formula; system; functional; work function [eV]
ZrAu2; (110) film, about 10 Å thick, with Cd for the outermost Au; WC; 4.23